Computed values

When sodium lutetium sulfide (NaLuS2) in #166 (+3% equibiaxial strain in (0001)) is calculated with DFT (r2SCAN), the minimum optical phonon frequency ω_min at the Γ point (imaginary modes negative) is 115.4 cm-1, the direction-averaged optical dielectric constant is 4.764, the n∞ (orientational average) is 2.183 and the signed birefringence (nε − nω) is -0.288. We ran DFT (r2SCAN) on BaCaPtGa in #160 and found that its ΔHf is -0.7 eV/atom.